Boltzmann equation in r²SCAN, with Hg's mass set to 112.4 gives Mg2HgZn2Se5 (magnesium mercury zinc selenide) (I-4m2) (temperature: 300, mass of: Hg, mass: 112.4) a relative coherence contribution to the lattice thermal conductivity at 300 K (BTE, r2SCAN, one element's mass changed) of 5.00 %, a r2SCAN BTE 4ph share of heat-carrying phonon scattering at T = 300 K with mass substitution on one element of 29.0 %, a κ-weighted median phonon MFP at 300 K with mass substitution on one element (Boltzmann transport, r2SCAN meta-GGA) of 14.8 nm, a κ_ph,a (300 K, r2SCAN BTE, modified mass for one atomic species) of 3.39 W/mK, a r2SCAN lattice thermal conductivity κ_lat in the b direction at 300 K from the Boltzmann transport equation with one element's mass altered of 3.39 W/mK and a c-axis lattice thermal conductivity at 300 K from the Boltzmann transport equation in r2SCAN with the atomic mass of one element altered of 1.20 W/mK.
Boltzmann equation in r²SCAN+rVV10, with Ca's mass set to 24.3 predicts that CaBi2Te4 (R-3m) (temperature: 300, mass of: Ca, mass: 24.3) has a relative coherence contribution to the lattice thermal conductivity at 300 K (BTE, r2SCAN, one element's mass changed) of 4.36 %, a r2SCAN BTE 4ph share of heat-carrying phonon scattering at T = 300 K with mass substitution on one element of 10.0 %, a κ-weighted median phonon MFP at 300 K with mass substitution on one element (Boltzmann transport, r2SCAN meta-GGA) of 27.1 nm, a κ_ph,a (300 K, r2SCAN BTE, modified mass for one atomic species) of 2.76 W/mK, a r2SCAN lattice thermal conductivity κ_lat in the b direction at 300 K from the Boltzmann transport equation with one element's mass altered of 2.76 W/mK and a c-axis lattice thermal conductivity at 300 K from the Boltzmann transport equation in r2SCAN with the atomic mass of one element altered of 0.85 W/mK.
Boltzmann equation in r²SCAN+rVV10, with Ge's mass set to 28.1 predicts that orthorhombic MgGeN2 (Pna21) (temperature: 300, mass of: Ge, mass: 28.1) has a relative coherence contribution to the lattice thermal conductivity at 300 K (BTE, r2SCAN, one element's mass changed) of 0.49 %, a r2SCAN BTE 4ph share of heat-carrying phonon scattering at T = 300 K with mass substitution on one element of 2.3 %, a κ-weighted median phonon MFP at 300 K with mass substitution on one element (Boltzmann transport, r2SCAN meta-GGA) of 223.9 nm, a κ_ph,a (300 K, r2SCAN BTE, modified mass for one atomic species) of 78.28 W/mK, a r2SCAN lattice thermal conductivity κ_lat in the b direction at 300 K from the Boltzmann transport equation with one element's mass altered of 77.92 W/mK and a c-axis lattice thermal conductivity at 300 K from the Boltzmann transport equation in r2SCAN with the atomic mass of one element altered of 80.37 W/mK.
Boltzmann equation in r²SCAN, with Sb's mass set to 74.9 predicts that Ga3AlSb4 (P-43m) (temperature: 300, mass of: Sb, mass: 74.9) has a relative coherence contribution to the lattice thermal conductivity at 300 K (BTE, r2SCAN, one element's mass changed) of 0.61 %, a r2SCAN BTE 4ph share of heat-carrying phonon scattering at T = 300 K with mass substitution on one element of 12.3 %, a κ-weighted median phonon MFP at 300 K with mass substitution on one element (Boltzmann transport, r2SCAN meta-GGA) of 350.3 nm, a κ_ph,a (300 K, r2SCAN BTE, modified mass for one atomic species) of 26.94 W/mK, a r2SCAN lattice thermal conductivity κ_lat in the b direction at 300 K from the Boltzmann transport equation with one element's mass altered of 26.94 W/mK and a c-axis lattice thermal conductivity at 300 K from the Boltzmann transport equation in r2SCAN with the atomic mass of one element altered of 26.94 W/mK.